Formula, Symmetry, System, Functional, Remark, Result
MgY5Sc4, P4/mmm, "(110) surface, 7.3 Å film", HISS, -, density of states N(E) averaged over approximately E_F ± 0.2 eV 1.483 states/eV per atom
Mg3RhPt2, "P-3m1, no. 164", "Mg-site Ca (next to 4 Pt and 4 Rh), on 1 of 24 sublattice sites", r²SCAN+SOC, -, density of states N(E) averaged over approximately E_F ± 0.4 eV 0.242 states/eV per atom
LaAlGe2, "Cmcm, no. 63", "(001) face, 9.4 Å thick film", r2SCAN, -, mean NN distance 2.683 angstrom; extent of the slab's atomic coordinates along the surface normal 7.413 angstrom; shortest interatomic contact 2.477 angstrom
MgScCu2, "Fm-3m, no. 225", "(110) face, 6.7 Å thick film", r²SCAN+D3(BJ), -, density of states N(E) averaged over approximately E_F ± 0.2 eV 0.624 states/eV per atom
B11 TiAu, -, "Ti-site In, on 1 of 16 sublattice sites", r2SCAN, -, "lattice parameter a 3.339 angstrom; unit-cell edge length c 6.095 angstrom; ⟨d_NN⟩ (dopant site, 14-fold coordination) 3.028 angstrom; volumetric strain based on volume per atom 0.944 %"
CoPt2Cu, "I4/mmm, no. 139", "(100) face, 5.7 Å thick film", vdW-DF-C09, -, WF 5.14 eV
AgHg2InTe4, "I-42m, no. 121", "Te-site Sb, on 1 of 16 sublattice sites", r2SCAN, -, "lattice parameter a 6.558 angstrom; unit-cell edge length c 12.91 angstrom; ⟨d_NN⟩ (dopant site, 4-fold coordination) 2.737 angstrom; volumetric strain based on volume per atom -0.511 %"
Ba2Ti3Se8, "C2/m, no. 12", "(110) face, 13.2 Å thick film", r2SCAN, -, ionization energy 4.71 eV
BaNiGe2, "R-3m, no. 166", -, r²SCAN+rVV10, -, E_f -0.53 eV per atom
IrSF, -, "Ir-site Ni in a sheet, on 1 of 12 sublattice sites", r2SCAN, -, total spin moment per cell 1 μ_B; highest spin magnetic moment among all atomic sites 1.193 μ_B
Au12In3Bi, Amm2, -, OFR2, -, density of states N(E) averaged over approximately E_F ± 0.4 eV 0.287 states/eV per atom
monoclinic AlNbO4, "C2/m, no. 12", "Al-site Cd, on 1 of 6 sublattice sites", HISS, -, theoretical maximum gap around the Fermi energy 2.958 eV; theoretical energy gap between occupied and unoccupied states 2.675 eV; total spin moment per cell 1 μ_B; highest spin magnetic moment among all atomic sites 0.750 μ_B
Pb4SnS5, "C2/m, no. 12", "(010) face, 6.2 Å thick film", LDA, doubtful: it includes the strain energy of another functional's geometry, E_surf 0.67 J m⁻²
ScMnGe, "I4/mmm, no. 139", -, PBEsol, -, magnetic moment 0.53 μ_B/atom
GaAl2PSb2, "Cm, no. 8", -, r2SCAN, -, lattice parameter a 13.89 angstrom; lattice parameter b 4.187 angstrom; unit-cell edge length c 5.920 angstrom
IrPt, "I41/amd, no. 141", "(001) face, 11.6 Å thick film", PBEsol, -, WF 5.75 eV
Sc8C3O, "R-3m, no. 166", "neutral C self-interstitial, 48-atom supercell, referenced to the pure elements", SOGGA, doubtful: it includes the strain energy of another functional's geometry, defect formation energy -1.30 eV
Mg4ScZn5, "P4/mmm, no. 123", "(110) face, 4.6 Å thick film", HSE06, "doubtful: the cells may differ in a second way, such as a distortion that only some of them made, so their differences needn't come from the stated change", density of states N(E) averaged over approximately E_F ± 0.2 eV 0.305 states/eV per atom
ordered Ba4AgAs0.5P0.5, "C2/m, no. 12", -, r2SCAN, -, E_f -0.56 eV per atom
U2Ir2Tl, "P4/mbm, no. 127", -, HISS, -, magnetic moment 0.82 μ_B/atom
YPt2Sn, "P63/mmc, no. 194", "(10-10) face, 7.8 Å thick film", r2SCAN, -, E_surf 1.70 J m⁻²
DyVO4, "I41/a, no. 88", "(001) face, 5.6 Å thick film", HSE06, -, magnetic moment 0.83 μ_B/atom
Mg4Ag5Zn, P4/mmm, "(110) surface, 9.2 Å film", HSE06, doubtful, density of states N(E) averaged over approximately E_F ± 0.2 eV 0.301 states/eV per atom
ordered In0.75Al0.25As0.5Sb0.5, "Pm, no. 6", "In-site Pb (site 3 of 3), on 1 of 12 sublattice sites", r2SCAN, -, "lattice parameter a 7.658 angstrom; lattice parameter b 4.444 angstrom; unit-cell edge length c 7.674 angstrom; ⟨d_NN⟩ (dopant site, 4-fold coordination) 2.869 angstrom; volumetric strain based on volume per atom 1.272 %"
Zr3CN2, P-6m2, "Si substituting for C, 1 in 6", HSE12s, -, density of states N(E) averaged over approximately E_F ± 0.4 eV 0.221 states/eV per atom
CaNiAl, Pbcm, -, vdW-DF2, -, density of states N(E) averaged over approximately E_F ± 0.4 eV 0.537 states/eV per atom
Ba3SiO, "I4/mcm, no. 140", -, r2SCAN, doubtful: the gap is so narrow that the bands may be inverted, effective mass of electrons 0.15 m_e
CrPdAs, "Pnma, no. 62", "(010) face, 5.7 Å thick film", r²SCAN+rVV10, -, WF 4.68 eV
Fr2KAgF6, "Fm-3m, no. 225", "neutral interstitial Li atom, 30-site supercell", r2SCAN, "doubtful: the average over energy may be far from the value at the Fermi level itself, and can even change the other way", density of states N(E) averaged over approximately E_F ± 0.4 eV 0.392 states/eV per atom
Ag4Zn5Al, "P4/mmm, no. 123", "(110) face, 7.9 Å thick film", HSE06, -, WF 4.25 eV
zero-dimensional perovskite Cs4PbBr6, "R-3c, no. 167", "Pb-site Cu, on 1 of 4 sublattice sites", optPBE-vdW, -, total spin moment per cell 1.004 μ_B; highest spin magnetic moment among all atomic sites 0.432 μ_B
ScCoC2, "P4/nmm, no. 129", "(100) face, 15.0 Å thick film", LDA, -, WF 4.19 eV